Computed values

According to r²SCAN+U, Sr2Np2O7 [P2_1/m] has a modulus of the Np atomic spin moment with SO coupling of 1.58 Bohr magnetons.
At the r²SCAN level, YCu3S3 [P-31m] shows an energy offset between the first and second valence bands of 0.00 eV.
According to r²SCAN, Ca2Ni4ZnAs3 [P-4m2] has a resistivity × MFP, worst axis of 20.9 ×10⁻¹⁶ Ω m².
At the r²SCAN level, KAgZrS3 [P2_1/m] shows an energy offset between the first and second valence bands of 0.36 eV.